{"formula": "trigonal CuNi2Sc3", "sg": "P-3m1", "case": "(0001)-plane biaxial strain: -1.6%", "xc": "hybrid DFT (HSE06)", "density of electronic states g(E) within roughly 0.4 eV on either side of the Fermi level [states/eV per atom]": 0.524, "E_strained − E_unstrained [meV per atom]": 4.724, "mean in-plane stress σ_∥ (positive = tensile) [GPa]": -2.843}
{"formula": "triclinic Cl7IMo2O2", "sg": "P1", "case": "(100) plane strained biaxially by +1.5%, remaining dimensions unchanged", "xc": "r²SCAN+rVV10", "remark": "doubtful", "harmonic average of the effective mass of holes over crystal directions [m_0]": 3.691}
{"formula": "Hg2Mg5S4Se3", "sg": "R3m", "xc": "PET-MAD-S 1.6+D3(BJ) (machine-learned potential)", "mean atomic volume [Å³ per atom]": 24.8}
{"formula": "tetragonal AsCa4ClSe2", "sg": "I4/mmm", "xc": "B1WC", "mean atomic volume [Å³ per atom]": 25.3}
{"formula": "orthorhombic CS2Sc4Se", "sg": "Cmme", "xc": "r²SCAN+D3(BJ)-ATM", "mean atomic volume [Å³ per atom]": 17.1}
{"formula": "tetragonal CoNiSi2V2", "sg": "P-4m2", "case": "(001)-plane biaxial strain: -1%", "xc": "DFT (PBEsol)", "computed band-gap energy [eV]": 0.00}
{"formula": "cubic GeSiV6", "sg": "Pm-3", "case": "at p = 6 GPa", "xc": "DFT (r2SCAN)", "remark": "doubtful: two programs disagree under PBEsol", "index of refraction at 589 nm": 3.931, "extinction coefficient k at 589 nm": 3.907, "extinction coefficient k at 193 nm": 2.183}
{"formula": "orthorhombic AlBaCuSeTe2", "sg": "Cmc2_1", "xc": "DFT (r2SCAN)", "calculated density [g/cm³]": 5.576, "average nearest-neighbor distance [Å]": 2.673, "lattice constant a [Å]": 4.104, "unit-cell parameter b [Å]": 14.25, "lattice constant c [Å]": 11.45, "⟨d⟩ from the Al site to its 6 NNs [Å]": 2.845}
{"formula": "rhombohedral AgAu8In3", "sg": "R3m", "xc": "BEEF-vdW", "density of electronic states g(E) within roughly 0.4 eV on either side of the Fermi level [states/eV per atom]": 0.412}
{"formula": "In3GaAs3Bi", "sg": "P4/mmm", "xc": "PET-OMAD-S (machine-learned potential)", "mean atomic volume [Å³ per atom]": 23.8}
{"formula": "rhombohedral InPd4Sc2Zn", "sg": "R-3m", "xc": "DFT (r2SCAN)", "computed band-gap energy [eV]": 0.00}
{"formula": "CaNiO3", "sg": "Pm-3m", "xc": "r²SCAN+rVV10", "remark": "doubtful", "magnetization M [Bohr magnetons per atom]": 0.01}
{"formula": "monoclinic CoGe2Ni3Si2", "sg": "Pm", "xc": "DFT-LDA", "remark": "doubtful: it includes the strain energy of another functional's geometry", "formation energy from the elements [eV atom⁻¹]": -0.49}
{"formula": "C11H12FAtN4O3", "sg": "P1", "xc": "TASK", "harmonic average of the effective mass of holes over crystal directions [m_0]": 2.518}
{"formula": "monoclinic PdRb2SSe", "sg": "C2/m", "case": "ordering with C2/m symmetry, 100% of pairs unlike", "xc": "PET-MAD-S 1.6 (machine-learned potential)", "relative energy E_rel (reference: Imm2 ordering) [meV per atom]": 0.673}
{"formula": "cubic La2Se7Zr2", "sg": "Fd-3m", "xc": "SG4", "electron band mass [m_0]": 0.25}